Calculated properties

We ran RPBE + defect scattering theory on F on Ag's site in Ag in Fm-3m and found that its Δρ$_{0}$/c in the dilute limit is 4.61 μΩ cm per at.%.
We ran LAK + defect scattering theory on the point defect $\mathrm{Ru_{Nb}}$ in NbAl$_{3}$ in I4/mmm (Al3Ti-type structure) (remark: not checked against measurements; only the initial slope, as a whole at.% may add far less) and found that its orientationally averaged specific residual resistivity (dilute limit) is 145 μΩ cm per at.%.
When O substituting for Rh in an off-center position in Rh$_{2}$Si in Pnma (Wyckoff 4c site of Rh, shortest interatomic distance 2.39 Å (to Si)) is calculated with LAK + defect scattering theory (remark: not checked against measurements), the orientationally averaged specific residual resistivity (dilute limit) is 47.8 μΩ cm per at.%.
We ran PBEsol + defect scattering theory on Sn on Au's site in Au in Fm-3m and found that its Δρ$_{0}$/c in the dilute limit is 3.24 μΩ cm per at.%.